Simulation summary

1. Ca2Mg3Al (R-3m): r2SCAN+rVV10 formation energy -0.16 eV per atom
2. BiMg₂VO₆ (#62): r²SCAN formation energy -2.50 eV per atom
3. Tl7AgTi8W8O40F8 (Cm): r2SCANh formation energy -2.54 eV per atom
4. YIn₂Se₄ (#166): r2SCAN+rVV10 formation energy -1.10 eV per atom
5. Gd₂SBr₂ (#166): r2SCAN+rVV10 formation energy -2.13 eV per atom
6. Ba₁₆Cu₃₁InO₃₂ (#12): HSE06 formation energy -1.41 eV per atom
7. CuMg₂BS₄ (#82): r²SCAN formation energy -0.99 eV per atom
8. LaPr₇Ni₈Bi₈ (#216): HSE06 formation energy -0.83 eV per atom